{"formula": "CH3CH2OH* → CH2CH2OH* + H* on Cp-precovered Ru(0001) (1.9 Cp/nm²)", "case": "lateral cell area: 1.59 nm²", "xc": "RPBE//rev-vdW-DF2", "remark": "any barrier to entering the layer is left out", "transition-state energy relative to the gas-phase reactant [eV]": 1.35}
{"formula": "Si0.5Ge0.5(001) channel strained to Si with HfO2/SiO2 as gate dielectric", "case": "O atom (bonded to 2 Si at 1.61 to 1.63 Å with an angle of 147°; 2.6 Å into the amorphous SiO2 from the Si0.5Ge0.5/SiO2 interface at the channel's lower face) in a stack", "xc": "PBEsol ΔSCF on HSE06 geometries", "remark": "atoms' shifts narrowly missed their lab check; one small model of the interface; the alloy is an ordered stand-in", "O 1s binding energy shift with respect to the average peak position within the amorphous SiO2 on the upper surface of the channel [eV]": -0.08, "initial-state O 1s CLS vs. the mean line inside a-SiO2 on the upper channel face [eV]": 0.01, "final-state contribution to the O 1s core-level shift relative to the mean line inside the amorphous SiO2 on the upper face of the channel [eV]": -0.09}
{"formula": "amorphous In-Ga-Zn-O (In:Ga:Zn = 3:2:1)", "case": "In atom (neighbours O at 2.07, 2.12, 2.15 and 2.20 Å; nearest metal Ga at 2.94 Å; 1.98 Å from the defect) with the most spin in its sphere at an O vacancy with one H 2.8 Å away (charge 0; as H on metal; the missing O was bonded to 1 In, 1 Ga and 2 Zn; the metals nearest to the vacant site are Ga at 2.0 Å, In at 2.0 Å, Zn at 2.2 Å, Zn at 2.5 Å and In at 3.6 Å)", "xc": "HSE06 on r²SCAN geometries", "remark": "not checked against measurements; a learned potential made the glass; it may ionize in a larger cell; this method's Ga and In couplings were 30 to 70% too small in two measured radicals; the isotropic part lacks core polarization; this form is never the stable one in HSE06", "Fermi contact term for ¹¹⁵In [MHz]": 2220, "principal ¹¹⁵In hyperfine coupling constant of least magnitude [MHz]": 2160, "principal value of A(¹¹⁵In) with the second-largest magnitude [MHz]": 2165, "strongest principal hyperfine coupling to the indium-115 nucleus [MHz]": 2337}
{"formula": "B2Hf", "sg": "P6/mmm, no. 191", "case": "aluminum impurity atoms dissolved, rich limits from the elemental reference phases or the onset of spontaneous vacancy formation, neglecting secondary compound phases", "xc": "RPBE on r²SCAN geometries", "remark": "not checked against measurements; may not be converged with the cell's size; this route is in doubt", "equilibrium activation energy for diffusion by the interstitial mechanism, relative to its most stable site (Hf-rich limit) [eV]": 10.88, "equilibrium activation energy for diffusion by the interstitial mechanism, relative to its most stable site (B-rich limit) [eV]": 12.70}
{"formula": "wurtzite GaN", "case": "interstitial Rh atom (Rh(i)), charge +2, spin 1/2, about Cs symmetry, nucleus: Ga with 4 N at 1.93 to 2.01 Å, 4.14 Å from the atom with the most spin, mean of 2 alike", "xc": "DD-PBE0 on HSE06 geometries", "remark": "the isotropic part lacks core polarization", "isotropic hyperfine parameter a(⁶⁹Ga) [MHz]": 30.1, "anisotropic part (A∥ − a_iso)/2 of the ⁶⁹Ga hyperfine interaction [MHz]": 1.88}
{"formula": "initially clean W(110) with 1.2 H atoms added per nm²", "case": "recoil ejection of WH from the surface, kick along the outward normal to the group WH as a whole with ligands that it shared with its neighbours, which has 10 W-W and 2 H-W bonds to the surface and whose W lies 1.10 Å below the highest atom, 0.85 nm² cell at 0 K", "xc": "DFT-r2SCAN", "mean W-W anchoring bond length, pre-kick [Å]": 2.89, "mean H–W anchoring bond length, pre-kick [Å]": 1.99, "initial W-H bond length within the group [Å]": 2.04, "Σq_Bader of the group before the kick [e]": -0.38, "initial Bader charge of the W recoil atom [e]": 0.06, "mean Bader charge ⟨q_W⟩ of its bonding partners before the recoil [e]": 0.02}
{"formula": "AlCl2F* dissociation to AlCl2* + F* on the (110) face of Al-terminated D0₂₃ (ZrAl3-type) ZrAl3", "xc": "rev-vdW-DF2", "remark": "this method missed its lab check", "reaction barrier measured from the adsorbed reactant [eV]": 0.52, "transition-state energy relative to the gas-phase reactant [eV]": -1.80}
{"formula": "α-cristobalite SiO2(101) surface with 4.9 single silanol groups per nm²", "case": "band of the Si-O stretch of OH bonded to Si (mixed with the motion of the slab's own bonds; bend of OH bonded to Si; one mode per cell) at the reacting site before the step O-Hf(C5H5)(NMe2)(OH)* + H2O → O-Hf(C5H5)(OH)2* + HNMe2 (earlier: HfCp(NMe2)3 binds at O-H and loses NMe2 as HNMe2, then H2O replaces the grafted group's NMe2 with OH, releasing HNMe2), A_cell = 1.6 nm²", "xc": "r²SCAN+rVV10", "remark": "such values missed their lab check in r2SCAN+rVV10", "harmonic vibrational frequency [1/cm]": 945, "ν̃_harm with H replaced by ²H [1/cm]": 917}